According to mBEEF, the ordered Mg0.5Cd0.5Te (11-20) surface [R3m, no. 160] (t_film = 9.2 Å) has an ionization energy of 5.97 eV.
According to SCAN, neutral interstitial B (B_i) in Mo2TiHfN2 [Pm, no. 6] (24-atom cell, μ_i = μ_i(pure element)) (remark: doubtful: it includes the strain energy of another functional's geometry) has a formation energy E_f of 0.59 eV.
According to r²SCAN, the AlFe2LaO6 (100) surface [Imm2, no. 44] (t_film = 11.1 Å) has an ionization energy of 5.39 eV.
According to PBEsol, Al substituting for Ge (Al_Ge) (site 1 of 3) in GeSiCSn [Cm, no. 8] (1 in every 6 substituted) has a substitution energy E_sub of 0.76 eV.
According to optB88-vdW, chalcopyrite ZnSiSb2 has a calculated energy gap of 0.63 eV.
At the r²SCAN level, the Ga2CoIr (110) surface [P4/mmm, no. 123] (t_film = 6.3 Å) shows a calculated energy gap of 0.00 eV.
At the r²SCAN level, CdCu2SiTe4 [Pmn21, no. 31] shows an average volume per atom of 28.0 Å³ per atom.
According to r2SCAN+SOC, Ir substituting for Ru (Ir_Ru) in InRuNb6 [Pm-3, no. 200] (1 in every 4 substituted) has a mean density of states in a window of roughly ±0.4 eV centred on E_F of 0.758 states/eV per atom.
According to r²SCAN, Sn substituting for Bi (Sn_Bi) in BiTi2 [I4/mmm, no. 139] (1 in every 10 substituted) has a mean density of states in a window of roughly ±0.4 eV centred on E_F of 1.135 states/eV per atom.
According to LDA, TlInZrBr6 [R3] (remark: doubtful: it includes the strain energy of another functional's geometry) has a ΔE_mix vs. R-3 Tl2ZrBr6 and R-3 In2ZrBr6 of 0.267 meV atom⁻¹.
According to HSE06, Ni3Co [P-6m2, no. 187] has a calculated energy gap of 0.00 eV.
According to HISS, the (11-20) surface of InMnVF6 [P312] (8.2 Å film) has a maximum spin magnetic moment on a single atom of 4.493 μ_B.
At the r²SCAN level, Cu2Pt6Ca3Ba [R3m, no. 160] shows a polycrystalline transverse sound velocity of 2.013 km/s and a θ_D^el of 252.9 K.
At the PBEsol level, the (110) surface of AgAuSn [F-43m] (11.3 Å film) shows a surface energy σ of 0.81 J m⁻².
At the SCAN level, Cu3MnN [Pm-3m, no. 221] shows a mean density of states in a window of roughly ±0.4 eV centred on E_F of 0.568 states/eV per atom, a spin polarization ratio near the Fermi energy of -34.56 % and a maximum spin magnetic moment on a single atom of 4.141 μ_B.
At the HSE06 level, W substituting for Cr in K2Cr2O7 [C2/c] (1 in 8) shows a calculated maximum bandgap in the neighbourhood of the Fermi energy of 4.403 eV and a calculated energy gap between occupied and unoccupied states of 4.403 eV.